DFT results

| Formula | Space group | Method | Enthalpy of formation [eV per atom] |
|---|---|---|---|
| NaHf2V2Ge2O | P4/nmm | r2SCAN | -1.09 |
| PrNb₂Al₂₀ | Fd3̄m | r2SCAN | -0.22 |